DFT results

Within r2SCAN+U, the (10-2) surface of Ti3NbO8 (titanium niobium oxide) [P2/m, #10] (O termination above O and Ti3NbO4) is found to have a work function φ of 4.73 eV. The (110) surface of Sc2MnRh5B2 [P4/mbm] (ending in ScRh2 over B) was studied in r²SCAN, where its work function φ equals 4.31 eV. Within r²SCAN, the (001) surface of Sc5Rh [C2/m] (ending in Sc over Sc and Sc) is found to have a work function φ of 2.99 eV. The (001) surface of ordered W0.75Mo0.25 [P2/m, #10] (Mo termination above W) was studied in r²SCAN, where its work function φ equals 4.11 eV. Within r²SCAN, the (001) surface of ZrPd5 intermetallic [Cmmm, #65] (ZrPd2 termination above 3 Pd) is found to have a work function φ of 4.34 eV. The (001) surface of BaAg2Sn2 intermetallic [I4/mmm, #139] (Ba termination above Sn) was studied in r²SCAN, where its work function φ equals 2.02 eV. Within r²SCAN, the (0001) surface of Fe5Si (iron silicide) [P-3m1, #164] (a half-occupied layer of Si termination above Fe) is found to have a work function φ of 4.58 eV. Within r2SCAN+rVV10, the (116) surface of BaPt2P (barium platinum phosphide) [I41/amd, #141] (a half-occupied layer of Pt termination above BaPtP) is found to have a work function φ of 3.66 eV. Within r²SCAN, the (101) surface of LuCu2Si2 [I4/mmm] (ending in Cu over Si) is found to have a work function φ of 4.84 eV. Within r²SCAN, the (100) surface of MnNi6Ge [P4/mmm] (ending in 2 Ni over MnNi) is found to have a work function φ of 4.31 eV. Within r²SCAN, the (110) surface of Nb2FeB2 (niobium iron boride) [P4/mbm, #127] (B termination above Nb2B2) is found to have a work function φ of 4.88 eV. Within r²SCAN, the (001) surface of TaVW [Imma] (ending in half a plane of V over Ta) is found to have a work function φ of 3.91 eV.